crystal, symmetry, method, result
rhombohedral BiRe3O12, No. 161, r2SCAN, quadrupole coupling size (Re) 481 MHz; highest NQR line (Re) 136 MHz
triclinic La3(BO3)S3, No. 2, r2SCAN, elastic constant (C24) -11.6 GPa; elastic constant (C25) 6.9 GPa; elastic constant (C26) 3.9 GPa; elastic constant (C34) -0.9 GPa; elastic constant (C35) 5.3 GPa; elastic constant (C36) -2.7 GPa
hexagonal Y3Rh2IrZn3, No. 189, r2SCAN, bulk modulus 112 GPa
trigonal KNiPuBr6, No. 163, r2SCAN+U, mean Bader charge (K) 0.87 e; mean Bader charge (Ni) 1.06 e; mean Bader charge (Pu) 1.96 e; mean Bader charge (Br) -0.65 e
tetragonal cuprous azide (CuN3), No. 141, r2SCAN+rVV10 shifted to the HSE06 gap, refractive index at long wavelengths 2.57; electronic permittivity 6.60; refractive index at 589 nm 2.95; birefringence at long wavelengths 1.078; birefringence at 589 nm 1.236; onset of direct absorption at 1 per μm 2.08 eV
Cs2RbCaF5, Immm, HSE06, calculated least direct gap 7.45 eV; calculated band gap with spin-orbit coupling 7.44 eV
orthorhombic CaZn3Ga2, No. 71, r2SCAN, interband ε2 (0.5 eV) 67; interband ε2 (0.75 eV) 47; interband ε2 (1 eV) 39; interband ε2 (1.25 eV) 33; interband ε2 (1.5 eV) 32; interband ε2 (2 eV) 33
orthorhombic La5Sn4, No. 62, r2SCAN, states at Fermi level with spin-orbit coupling 0.33 per eV per atom
rhombohedral La2Rh2Zn15, No. 166, r2SCAN, volume 16.2 Å³/atom
triclinic P2S7, No. 2, HSE06, calculated least direct gap 2.83 eV; calculated band gap with spin-orbit coupling 2.73 eV
NiPt2Al4, R-3m, r2SCAN, states at Fermi level with spin-orbit coupling 0.38 per eV per atom; cohesive energy with spin-orbit coupling 5.11 eV/atom
orthorhombic CaPtZn2Ge, No. 44, r2SCAN, mean Bader basin volume (Ca) 13.9 Å³; mean Bader basin volume (Pt) 25.1 Å³; mean Bader basin volume (Zn) 16.1 Å³; mean Bader basin volume (Ge) 20.8 Å³
tetragonal Ta3Mo2Fe, No. 123, r2SCAN, "sizes of spin moments (with spin-orbit coupling, Fe) 1.86 μB"
orthorhombic VNiP2, No. 62, r2SCAN, bulk modulus 185 GPa
BaCa6Mg6, Immm, r2SCAN, states at the Fermi level 0.90 per eV per atom
Mo2FeB2, Immm, r2SCAN, "electrons per atom (filled shells, Mo 4d) 5.1; band centre from the Fermi level (filled shells, Mo 4d) -3.38 eV; electrons per atom (filled shells, Fe 3d) 6.7; band centre from the Fermi level (filled shells, Fe 3d) -2.77 eV; electrons per atom (filled shells, B 2p) 2.5; band centre from the Fermi level (filled shells, B 2p) -4.69 eV"
orthorhombic La3GeS6, No. 36, r2SCAN+rVV10, field gradient Vzz (Ge) 3.01 ×10²¹ V/m²; field gradient's asymmetry (Ge) 0.04; quadrupole coupling size (Ge) 14.3 MHz; highest NQR line (Ge) 2.38 MHz
Co3RhAs4, Pm, r2SCAN, shear modulus 80.7 GPa; Young's modulus 208 GPa; Poisson ratio 0.29; density 8.67 g/cm³; hydrostatic bulk modulus 160 GPa; universal anisotropy index 0.17
tetragonal MnCuZn4, No. 123, r2SCAN, colour CIELAB (L*) 81; colour CIELAB (a*) -1; colour CIELAB (b*) 4; colour CIELAB (C*) 4
orthorhombic Sc8Co2In, No. 44, r2SCAN, magnetic moment 0.00 μB/atom
rhombohedral GdAu3Al7, No. 167, r2SCAN, "sizes of spin moments (with spin-orbit coupling, Gd) 7.09 μB"
SrMo2Ge2C, P4/mmm, r2SCAN, nearest neighbours (Mo–C) 2.11 Å; nearest neighbours (Ge–Ge) 2.59 Å; nearest neighbours (Sr–C) 2.90 Å
Cs2IrI2Cl4, I4/mmm, r2SCAN+rVV10, "electrons per atom (filled shells, Cl 3p) 5.5; band centre from the Fermi level (filled shells, Cl 3p) -2.62 eV"
cubic Tb3InN, No. 221, r2SCAN, interband ε2 (0.5 eV) 0.01; interband ε2 (0.75 eV) 0.00; interband ε2 (1 eV) 0.20; interband ε2 (1.25 eV) 9.1; interband ε2 (1.5 eV) 15; interband ε2 (2 eV) 32